According to HSE, the (11-20) surface plane of ordered Mg0.5Cd0.25Zn0.25Se (space group No. 156) (4.2 Å thick film) has a mean NN distance of 2.469 Å, a geometric slab thickness excluding atomic radii of 2.658 Å and a smallest interatomic separation of 2.392 Å.